First-principles data

- Co_4/Si(100)-p(2×2), clean, asymmetric dimers, most favorable adsorption geometry found, cluster unreacted with the surface: r2SCAN+rVV10 (remark: this method missed its lab check; an atom lies within the surface; rests on an intact structure that is metastable against reacting with the surface; its magnetic state differs between methods; the flat form isn't level) E_2 + E_2 − EN (adsorbed clusters, N the total number of atoms) 2.00 eV
- adsorbed Sb4 cluster on an α-cristobalite SiO₂(101) slab with areal densities of 2.4 nm⁻² for OSi(CH3)3 and 2.4 nm⁻² for OH, most favorable adsorption geometry found, cluster unreacted with the surface: rev-vdW-DF2 (remark: the same calculation in r2SCAN+rVV10 missed its lab check; may include a change of the surface itself; includes a change of depth between the clusters) E_2 + E_2 − EN (adsorbed clusters, N the total number of atoms) 2.87 eV